formula  space group  case  functional  remark  result
Y₃Sc₅N₈  Cm  neutral Nᵢ, supercell of 32 atoms  HSE  -  calculated E_LUMO − E_HOMO 0.000 eV
BaCuN  P4₂/mmc  neutral v_{Ba}, supercell of 24 atoms  HSE  -  calculated E_LUMO − E_HOMO 0.000 eV
InGa₅Sb₆  P2  Sn_{Sb} (next to 3 Ga and 1 In), 1/12 substitution  r²SCAN  -  calculated E_LUMO − E_HOMO 0.000 eV
ordered In₀.₈₇₅Ga₀.₁₂₅As₀.₅Sb₀.₅  Pm  Si_{As} (site 1 of 4), 1/8 substitution  HSE  -  calculated E_LUMO − E_HOMO 0.000 eV
ordered Ga₀.₅Al₀.₅P₀.₁₂₅As₀.₈₇₅  R3  -  LDA  -  calculated E_LUMO − E_HOMO 0.000 eV
ordered Mg₀.₅Zn₀.₅O  P2/m  neutral Fᵢ, supercell of 32 atoms  CAM-B3LYP  -  calculated E_LUMO − E_HOMO 5.256 eV
W2STe3  Pmn21  neutral W vacancy (next to 6 Te), 24-atom cell  r2SCAN+rVV10  -  calculated E_LUMO − E_HOMO 0.000 eV
scandium(III) telluride  P1̄  Bi_{Te} (4-fold site), 1/18 substitution  GGA-PBEsol  -  calculated E_LUMO − E_HOMO 0.000 eV
TaRuFeAl  F4̄3m  Co_{Fe}, 1/8 substitution  HSE  -  calculated E_LUMO − E_HOMO 0.000 eV; net spin magnetization integrated over the cell 1 μB; highest spin moment of any atom 1.498 μB
Y₂S₂Se  Immm  As_{S}, 1/14 substitution  HSE  -  calculated E_LUMO − E_HOMO 1.045 eV; net spin magnetization integrated over the cell 1 μB; highest spin moment of any atom 0.515 μB
Sc3InN4  Cmmm  C substituting for N (site 3 of 4), 1 in 16  DD-PBE0  -  calculated E_LUMO − E_HOMO 0.000 eV
ordered HgSe₀.₆Te₀.₄  Cm  Bi_{Hg} (site 3 of 3), 1/15 substitution  rev-vdW-DF2  -  calculated E_LUMO − E_HOMO 0.000 eV
spinel GeCu₂O₄  I4₁/amd  Ir_{Cu}, 1/8 substitution  HSE  -  calculated E_LUMO − E_HOMO 1.921 eV; net spin magnetization integrated over the cell 0.000 μB; highest spin moment of any atom 0.764 μB
HfSn₂S₂Se₄  P3m1  N_{S} (next to 3 Hf), 1/8 substitution  CAM-B3LYP  -  calculated E_LUMO − E_HOMO 0.000 eV
Li5PS  P4/mmm  Ge substituting for P, 1 in 8  DD-r2SCANH  -  calculated E_LUMO − E_HOMO 0.000 eV
SbTe  P3̄m1  -  HSE  -  calculated E_LUMO − E_HOMO 0.102 eV
MoGa3  P42/mnm  neutral Ga-on-Mo antisite, 32-atom cell  GGA-PBEsol  -  calculated E_LUMO − E_HOMO 0.000 eV
ordered Ge₀.₇Si₀.₃  I4̄m2  neutral v_{Si} (site 1 of 2), supercell of 50 atoms  HSE  -  calculated E_LUMO − E_HOMO 0.000 eV
Sn4GeS4Se  Cm  -  HSE  doubtful: the k-points may have missed a band edge, or a crossing of bands  calculated E_LUMO − E_HOMO 0.141 eV
In5AlP5Sb  P3m1  S substituting for P (site 2 of 5), 1 in 15  r²SCAN  -  calculated E_LUMO − E_HOMO 0.000 eV
Ge₅Si₂  Imma  neutral v_{Ge} (site 1 of 3), supercell of 28 atoms  HSE  -  calculated E_LUMO − E_HOMO 0.000 eV
ordered CdS₀.₅Se₀.₅  I4₁/amd  -  MS2  -  calculated E_LUMO − E_HOMO 0.126 eV
In₂Bi₂Se₅  P3̄m1  neutral v_{Se} (next to 6 In), supercell of 36 atoms  rVV10  -  calculated E_LUMO − E_HOMO 0.000 eV
chalcopyrite magnesium silicon phosphide  I4̄2d  Ti_{Mg}, 1/8 substitution  LDA  -  calculated E_LUMO − E_HOMO 0.000 eV